Calculated properties

ZnAgPt$_{2}$ [P4/mmm] by DFT (PBEsol) (remark: doubtful) => ρ$_{calc}$ 15.75 g/cm^3
RuMgO$_{3}$ [R-3] by SevenNet-l3i5 (machine-learned potential) (remark: without LO-TO splitting) => maximum zone-center phonon frequency (no LO-TO splitting) 599 1/cm
TiSTe, sheet by DFT (PBE) => WF 5.1 eV
GeTe, sheet by HSE06@PBE => electron affinity (EA) 3.2 eV